Calculated properties

The (010) surface of Ga3AlAs2P2 (Cm) (5.9 Å film) was studied in r2SCAN, where its calculated band gap equals 0.65 eV.
Within PBE+D3(BJ), ZrTiSe4 (P2/m) is found to have a mean spacing of the layers of 5.927 Å.
Within PET-MAD-S 1.6+D3(BJ) (machine-learned potential), Sb2SeTe2 (C2/m, no. 12) is found to have a formation energy of -0.18 eV/atom.
Within PET-OMat-S (machine-learned potential), ordered Ga0.5Al0.5N (Pmn2_1, no. 31) is found to have a volume of 11.2 Å³/atom.